Computed values

Calculations on neutral Ti on the In site (TiIn) in InFe4Ti [F-43m, cubic] (24-atom cell, chemical potentials of the pure elements) with LDA (remark: doubtful: it includes the strain energy of another functional's geometry) yield a defect formation energy of -0.47 eV.

Calculations on TiS3 (titanium trisulfide) [P2_1/m, monoclinic] with HISS yield a computed widest gap in the density of states around EF of 1.477 eV and a computed HOMO-LUMO gap of 1.477 eV. Measurements on it find a band gap of 1.3 eV.

With PBEsol, we obtain for a film, in (001) orientation, of ZrGe3 (approximately 10 Å thick, with Sc on the outermost Zr sites) a density of states within about 0.2 eV of the Fermi energy of 0.432 states/eV per atom.

With r²SCAN, we obtain for Rh4Zr4Sb3As [P-43m, cubic] (remark: doubtful: two programs disagree under PBEsol) an electron effective mass m* of 2.00 m_e.

With r²SCAN, we obtain for a film, in (001) orientation, of VTi2HfO8 (ca. 10 Å thick, in the ordered crystal's own setting, outermost O sites occupied by Se) a computed band gap of 0.00 eV.

Calculations on the (10-10) surface of MnNi5 [P-62m] (11.1 Å film) with PBEsol yield a surface energy σ of 2.79 J/m².

With HSE06, we obtain for an As atom occupying a P lattice site (AsP) in a sheet of RhPCl2 (on 1 of 9 sublattice sites) an energy of substitution of 0.54 eV.

Calculations on a neutral missing As atom (VAs) in Al2PAs [P-4m2, tetragonal] (32-atom host supercell) with r²SCAN yield a computed widest gap in the density of states around EF of 0.451 eV and a computed HOMO-LUMO gap of 0.223 eV.

Calculations on RhCoV5Nb [Pmm2, orthorhombic] with r²SCAN yield a volumetric mass density of 7.820 g/cm3, an average nearest-neighbor distance of 2.418 Å, a cell parameter a of 4.741 Å, a b of 4.766 Å, a c lattice constant of 4.788 Å and a mean separation ⟨d⟩ between niobium and its 14 closest neighbors of 2.780 Å.

Calculations on the (11-20) surface of GaBP2 [P3m1] (8.7 Å film) with LDA yield a valence band maximum below the vacuum level of 5.41 eV.

Calculations on a neutral native Ba interstitial (Ba(i)) in BaB6 (barium hexaboride) [Pm-3m, cubic] (56-atom cell, Ba-rich growth conditions) with r2SCAN+SOC yield a defect formation energy of 9.93 eV.

Calculations on a neutral Cu interstitial defect (Cu(i)) in SrBaTe2 [R-3m, rhombohedral] (28-atom cell, chemical potentials of the pure elements) with PBEsol (remark: doubtful) yield a defect formation energy of 1.26 eV.